DFT results

When the gas-phase reaction GeH3(NH2) → GeH2(NH2) + H is calculated with PBE0-D3(BJ), the interatomic distance from germanium to the hydrogen atom of the leaving ligand in the reactant is 1.538 Å, the total Wiberg-Mayer bond index to the leaving ligand is 0.91, the reciprocal of the compliance constant of the bond that breaks is 255 N/m, the Bader fragment charge of the leaving ligand before dissociation is -0.37 e and the De to unrelaxed fragments is 343 kJ/mol. When a gallium–phosphorus divacancy in zinc-blende GaP (F-43m, cubic) (charge +2, spin 1, about Cs symmetry, nucleus: Ga with 4 P at 2.35 to 2.37 Å, 4.43 Å from the atom with the most spin, mean of 2 alike) is calculated with PBEsol on HSE06 geometries, the Voronoi spin population of the atom is 0.008 electrons. When the gas-phase dissociation Pd(allyl)F → PdF + allyl is calculated with ωB97M-V//ωB97X-D3(BJ) (remark: not checked against measurements; unsure, as CCSD(T) disagrees), the bond dissociation energy D_0 is 2.53 eV. We ran optB88-vdW//r2SCAN+rVV10 on the reaction [C5H4N]* + Hf(MeCp)2Me(OMe) → Me* + [C5H4N]Hf(MeCp)2(OMe)* (Hf(MeCp)2Me(OMe) = methoxo(methyl)bis(methylcyclopentadienyl)hafnium) at a full inhibitor layer of pyridine (bound by pyridine → C5H4N* + ½ H2; 4.7 per nm²), less one molecule per cell, on clean W(110) (1.48 nm² periodic slab model) (remark: not checked against measurements; the top may be a constrained point on the way into the layer) and found that its ETS relative to the separated reactants is 0.28 eV. We ran optB88-vdW//rev-vdW-DF2 on HF(ads) on F-precovered Mo(110) with an F areal density of 7.1 × 10^14 cm⁻² (periodic surface cell of 1.12 square nanometres) (remark: the same calculation in rev-vdW-DF2 missed its lab check on clean surfaces; the layer rearranges into a higher form than its reference, and a lower one may exist; an adsorbed state may be short-lived) and found that its binding energy to the surface (negative if bound) is -0.33 eV and its ΔE_ads relative to the clean surface (positive = weaker adsorption) is 0.00 eV. We ran PBEsol on Nb4NiSi (P4/mcc, tetragonal) (cell and coordinates from the r²SCAN meta-GGA) and found that its G/A (ballistic) across (001) is 0.633 ×10¹⁵ S/m², its G/A (ballistic) across (100) is 0.397 ×10¹⁵ S/m², its G/A (ballistic) across (110) is 0.407 ×10¹⁵ S/m², its G/A (ballistic) across (101) is 0.563 ×10¹⁵ S/m² and its G/A (ballistic) across (111) is 0.528 ×10¹⁵ S/m². We ran harmonic transition-state theory on optB88-vdW//rev-vdW-DF2 on CCHCHC(O)CHC* dissociation to CCHCHCCHC* + O* at the (111) surface of rhodium (remark: the same calculation in rev-vdW-DF2 missed its lab check on barriers) and found that its log₁₀ of the forward rate constant kf (s⁻¹) at 200 °C is 4.8, its log₁₀ of the forward rate constant kf (s⁻¹) at 300 °C is 6.2, its log₁₀ of the forward rate constant kf (s⁻¹) at 400 °C is 7.3 and its log10 of the reverse rate constant in s⁻¹ at 300 °C, per site at unit coverages is 3.2. We ran r²SCAN on the Ru adatom on Al/Ru-terminated Os2Al3-type Ru2Al3(112) (ideal cut, lowest-energy termination) (remark: not checked against measurements; uses lower magnetic states in which it wasn't relaxed; this ideal face wouldn't be stable in equilibrium) and found that its Vineyard attempt frequency along [-110] is 5.7 THz and its absolute value of the imaginary vibrational frequency at the transition state, along [-110] is 1.9 THz. We ran PBE0-D3(BJ)//ωB97X-D3(BJ) on the gas-phase ion-pair formation e⁻ + MoO(NMe2)2 → MoO(NMe2)⁺ + NMe2⁻ + e⁻ (remark: not checked against measurements) and found that its minimum energy thermochemically required for the reaction at 0 K is 9.85 eV. We ran HSE06 on wurtzite-type GaN substituted with magnesium on 12.5% of the cation sites and compensating nitrogen vacancies on 4.17% of the nitrogen sites (zero pressure, one Ga42Mg6N46 SQS) (remark: not checked against measurements) and found that its longitudinal acoustic velocity along c (open circuit) is 7.76 km s⁻¹. We ran r2SCAN+rVV10 on a substrate-free ZrO2 film 6 cation layers thick, cut parallel to the (100) plane of the monoclinic P21/c crystal (with 1 adsorbed HF per face in a 28 Å² surface unit cell) (remark: not checked against measurements) and found that its E_surf (mean of both faces, relative to the crystal and free HF at 0 K) is 0.59 J/m^2, its energy above the monoclinic bulk (space group P21/c), with HF referenced to the free molecule at 0 K is 169.2 meV per cation and its reaction energy per HF taken up by the bare film (negative if exothermic) is -2.357 eV. When the aqueous cleavage of the Si-Si bond of Si(OH)2F-SiH3 (a cluster model of silicon) by F⁻ (3 further explicit waters, etchant at 1 mol/L, associative path) is calculated with LC-ωPBE-D3(BJ)/SMD//B3LYP-D4 (remark: this method missed its lab check), the effective activation Gibbs energy at 25 °C (maximum rise above the lowest preceding minimum, reactants included) is 76.4 kJ/mol and the log10(k_Eyring/s⁻¹) per bond at 25 °C with 1 mol/L etchant is -0.6. When the reaction Cl* + H* → HCl(g) (recombinative desorption) at the two atoms of one dimer (Ge-Cl and Ge-H) on otherwise H-covered Ge0.875Sn0.125(001)-2×1, strained to the lattice of Ge (−1.9%) (2.56 nm² cell) is calculated with RPBE//r2SCAN+rVV10 (remark: r2SCAN+rVV10 missed its lab check on barriers; one random arrangement of the alloy), the activation energy is 1.49 eV, the reverse barrier from the adsorbed products is 0.09 eV and the overall activation energy, largest rise from any state to a later one, with desorption included is 1.49 eV. When the gas-phase reaction Bi(SiMe3)Cl2 → BiCl2 + SiMe3 is calculated with CCSD(T)//PBE0-D3(BJ) (remark: not checked against measurements), the bond dissociation enthalpy, ΔH_298 is 228.4 kJ/mol. We ran ωB97M-V/C-PCM//B3LYP-D4 on aqueous In–O bond breaking by the HF2⁻ ion in a silicate of indium modeled as the cluster [In(OH)3-OSi(OH)3]⁻ (extra explicit waters: 3, etchant: 1 M, path: new group binds to the metal first) (remark: this method missed its lab check; continuum solvation is poor at so high a charge; includes the metal's uptake of water; the metal may hold too few waters; forms with a further bridge, which can be much lower, were left out) and found that its relative Gibbs energy of the pre-reactive complex (25 °C, separated reactants as zero) is 4.7 kJ/mol, its ΔG‡(TS1) vs. separated reactants (In–F formation, 25 °C) is 9.1 kJ/mol, its ΔG of the first intermediate (bond unbroken, new non-aqua ligand on the metal) vs. separated reactants at 25 °C is -28.8 kJ/mol, its Gibbs free energy of TS2 (In–F bond formation) relative to the separated reactants at 25 °C is -14.0 kJ/mol, its ΔG(separated reactants → Int2) at 25 °C, with the bond still intact and a new ligand other than water on the metal is -41.2 kJ/mol and its Gibbs free energy of TS3 (2 H transfers) relative to the separated reactants at 25 °C is -19.9 kJ/mol. When Li2PdAl (F-43m, cubic) (cell and coordinates from the r²SCAN meta-GGA) is calculated with LAK + Boltzmann transport with a constant mean free path (remark: the same calculation in r2SCAN missed its lab check; the mean Hall coefficient's sign depends on the scattering that is assumed), the ordinary Hall coefficient R0 in the weak-field limit at 295 K (negative for electron-like carriers) is -0.045 ×10⁻¹⁰ m³/C. When polar orthorhombic (space group No. 29) HfO2 co-substituted with Gd (12.5% of cation sites) and Ti (6.25% of cation sites) plus compensating O-site vacancies (3.12% of O sites) (zero pressure, one Hf26Gd4Ti2O62 SQS) is calculated with LDA (remark: not checked against measurements; the polar phase is strongly distorted), the mean optical dielectric constant is 5.16. When F on O's site next to a vacancy of O in monoclinic HfO2 (P21/c) (in its lowest form at each charge) is calculated with DD-r2SCAN (remark: the pair may not be bound; the supercell may bias an open shell's anisotropy; not checked against measurements), the minimum principal component of the elastic dipole tensor, charge state +2, Fermi level at the valence band maximum (positive for expansion) is -7.0 eV, the elastic dipole tensor, middle principal component, q = +2, EF at VBM, positive if the defect expands the lattice is 0.6 eV and the largest principal value of the elastic dipole tensor in charge state +2 with the Fermi level at the VBM (positive for lattice expansion) is 2.6 eV. When the three-pulse thermal ALD process for NiSi with Ni(PF3)4 first, SiHCl3 second and H2 third on Ni- and Si-co-terminated NiSi(111) (doses: 10 Pa for 2 s then 100 Pa for 10 s then 100 Pa for 10 s, with 5 s purges) is calculated with a mean-field microkinetic model on RPBE//rev-vdW-DF2 (worse than guessing on published processes) (remark: this model missed its lab check; no growth of NiSi; that may be false, as this functional puts deposition too far uphill), the net per-cycle Ni growth at 400 °C is 0.00 atoms/nm² and the net per-cycle Si growth at 400 °C is 0.00 atoms/nm². When MoO2Br on Si-terminated hexagonal MoSi2(10-11) is calculated with detailed balance with unit sticking on RPBE//rev-vdW-DF2 (remark: the same calculation in rev-vdW-DF2 missed its lab check on binding energies), the log10 k_des(200 °C) in s⁻¹ is -14.8, the log10 k_des(300 °C) in s⁻¹ is -8.9 and the log10 k_des(400 °C) in s⁻¹ is -4.8. We ran transition-state theory on CCSD(T)//PBE0-D3(BJ) on the gas-phase reaction Ti(OMe)3(OEt) → Ti(OH)(OMe)3 + C2H4 (remark: not checked against measurements) and found that its log10 k_uni (s⁻¹) in the high-pressure limit at 200 °C is -16.0, its log10 k_uni (s⁻¹) in the high-pressure limit at 300 °C is -10.7 and its log10 k_uni (s⁻¹) in the high-pressure limit at 400 °C is -7.0. When the gas-phase reaction Ir(Me-amd)(CO)2 + NH3 → Ir(NH2)(CO)2 + HMe-amd (Me-amd: N,N'-dimethylacetamidinato) is calculated with ωB97M-V//PBE0-D3(BJ) (remark: not checked against measurements; the saddle lies below the separated products; the reactants first form a complex; the barrier from the reactants' complex may be much higher), the ΔH‡ (298 K), one step, relative to separated reactants is -14.3 kJ/mol, the one-step free-energy barrier at T = 298 K and p = 1 bar, measured from the isolated reactants is 37 kJ/mol, the one-step free-energy barrier at T = 500 K and p = 1 bar, measured from the isolated reactants is 70 kJ/mol and the one-step free-energy barrier at T = 700 K and p = 1 bar, measured from the isolated reactants is 103 kJ/mol. When aqueous-phase Ge–Si bond scission in the SiGe model cluster Ge(SiH3)(OH)2-SiH3 by H2O with the assistance of ethylenediamine (EDA) (3 additional explicit water molecules, 1 M etchant, associative mechanism) is calculated with ωB97M-V/C-PCM//B3LYP-D4 (remark: this method missed its lab check; in ωB97M-V/SMD it lies below a neighboring minimum, so is no barrier from that side), the Gibbs free energy of the first transition state (Ge-O bond formation and H transfer) relative to the separated reactants at 25 °C is 31.9 kJ/mol. When the gas-phase dissociative electron attachment e⁻ + Zr(SiMe3)Cl3 → Zr(SiMe3)Cl2 + Cl⁻ is calculated with B2GP-PLYP-D3(BJ)//ωB97X-D3(BJ) (remark: not checked against measurements), the minimum energy thermochemically required for the reaction at 0 K is 1.83 eV.